Calculated properties

[r2SCAN meta-GGA] rhombohedral perovskite GaLaO3, W substitutional on Ga, 1 of 8 replaced: net spin magnetisation per cell = 3 μB
[r2SCAN-L] C4SiTa2Zr (P3m1, trigonal): DOS within ~0.2 eV of E_F = 0.589 states/eV per atom
[MS-B86bl] Ga13Mg3 (Amm2, orthorhombic), neutral Mg vacancy (next to 10 Ga and 2 Mg), supercell of 32 atoms (remark: doubtful): DOS within ~0.4 eV of E_F = 0.400 states/eV per atom
[DFT-LDA] AgPd4Zn5 (P4/mmm, tetragonal), Mg substitutional on Ag, 1 of 4 replaced: DOS within ~0.4 eV of E_F = 0.271 states/eV per atom
[HSE06 hybrid DFT] Na5NpO6 (C2/m, monoclinic), F substitutional on O (site 1 of 2), 1 of 18 replaced (remark: doubtful): calculated largest energy gap near the Fermi level = 2.878 eV
[r2SCAN meta-GGA] Sb2Ti8Zn (P-1, triclinic), neutral Ti vacancy (site 2 of 4), 33-atom simulation cell, with respect to the elemental phases: energy of formation = 1.6 eV
[SCAN+rVV10] Pd2Y3Zn (P4/mmm, tetragonal), Co substitutional on Pd, 1 of 8 replaced: DOS within ~0.4 eV of E_F = 0.643 states/eV per atom
[MVS] CaLa9Y2 (P4/mmm): DOS within ~0.4 eV of E_F = 1.492 states/eV per atom
[HSE06 hybrid DFT] RbInP (C2/m), (010) surface, 4.2 Å film: surface energy γ = 0.4 J/m^2
[HSEsol] MgO6Si2Sn (R3, rhombohedral) (remark: doubtful): CBM effective mass = 1.34 m_e
[WC] CdMgO6Zn4 (Pm, monoclinic), In substitutional on Mg, 1 of 4 replaced (remark: doubtful: it includes the strain energy of another functional's geometry): substitution energy E_sub = 2.9 eV
[r2SCAN meta-GGA] FeMnSi (P-62m, hexagonal): lattice parameter along the a axis = 6.389 angstrom, c lattice constant = 3.079 angstrom
[HSE06 hybrid DFT] BaCuScSe3 (Cmcm, orthorhombic): calculated largest energy gap near the Fermi level = 1.482 eV, calculated energy gap between occupied and unoccupied states = 1.482 eV
[r2SCAN meta-GGA] AgLaNiSi2 (P4/nmm, tetragonal), neutral Ag vacancy, supercell of 30 atoms: DOS within ~0.4 eV of E_F = 0.399 states/eV per atom
[HSE06 hybrid DFT] AgInLaSr, slab cut parallel to the (110) plane, t ≈ 8 Å, outermost In atoms replaced with Ga: DOS within ~0.2 eV of E_F = 0.579 states/eV per atom
[DFT (PBEsol)] Au3Pd2Sn2(100) surface (C2/m, monoclinic), film thickness 9.2 Å: work function φ = 4.7 eV
[DFT (PBEsol)] GeLaORh(100) surface (P4/nmm, tetragonal), film thickness 10.3 Å: surface energy γ = 1.4 J/m^2
[r2SCAN meta-GGA] InGa2Sb3 (C2221), (010) surface, 9.4 Å film (remark: doubtful: the cells may differ in a second way, such as a distortion that only some of them made, so their differences needn't come from the stated change): work function φ = 4.2 eV
[r2SCAN meta-GGA] ordered Sc2In0.5Ga0.5N (P-6m2, hexagonal): lattice parameter along the a axis = 3.247 angstrom, c lattice constant = 14.40 angstrom
[HSE06 hybrid DFT] Au3In3Sn(0001) surface (R-3, rhombohedral), film thickness 11.3 Å: work function φ = 4.2 eV
[HSE12s] CuNbRu2Ta2(110) surface (P4mm, tetragonal), film thickness 8.5 Å: DOS within ~0.2 eV of E_F = 0.500 states/eV per atom
[HSE06 hybrid DFT] AlNbO4 (C2/c, monoclinic), neutral Nb-on-Al antisite defect, supercell of 24 atoms (remark: doubtful: the result may have an error that comes from the set-up or the analysis): max. atomic spin moment m_s = 0.427 μB
[HSE06 hybrid DFT] Al4O7V (Cmcm, orthorhombic), neutral vanadium vacancy, supercell of 48 atoms (remark: doubtful): calculated largest energy gap near the Fermi level = 1.592 eV
[HSE06 hybrid DFT] Ruddlesden–Popper O7Sr3Ti2, Au substitutional on Ti, 1 of 8 replaced (remark: doubtful: it includes the strain energy of another functional's geometry): substitution energy E_sub = 12.2 eV
[HSE06 hybrid DFT] Cu7O12Sr (Im-3, cubic), neutral Cu vacancy (4-fold site), supercell of 40 atoms: DOS within ~0.4 eV of E_F = 0.251 states/eV per atom
[r2SCAN-L] Nb2V3Tl (Amm2): calculated E_g = 0.0 eV
[r2SCAN+rVV10] CoRhTe2Br2 (Pm) (remark: doubtful): reciprocal of the direction-averaged inverse hole effective mass = 1.922 m_e
[mBEEF] SrTe2 (I4/mcm), (100) surface, 10.4 Å film: E_vac − E_CBM = 3.7 eV
[TASK] ordered Cd0.5Hg0.5S, slab cut parallel to the (100) plane, approximately 10 Å thick, {110} in cubic notation, with tellurium replacing the outermost sulfur: ionization potential = 4.9 eV
[HSE06 hybrid DFT] PtTeCl2 (P21/m), Br substituting for Cl (1-fold site), 1 in 16: calculated largest energy gap near the Fermi level = 2.141 eV, calculated energy gap between occupied and unoccupied states = 2.141 eV
[DFT (PBEsol)] Br3CsIn(110) surface (Fm-3m, cubic), film thickness 8.0 Å: ionization potential = 5.7 eV
[HSE06 hybrid DFT] CuGeZr(001) surface (Pnma, orthorhombic), film thickness 14.6 Å (remark: doubtful: it includes the strain energy of another functional's geometry): surface energy γ = 2.2 J/m^2